Within WC, NbP (niobium phosphide) [#225] (remark: doubtful: it includes the strain energy of another functional's geometry) is found to have an energy relative to the I41md structure of 408.3 meV/atom.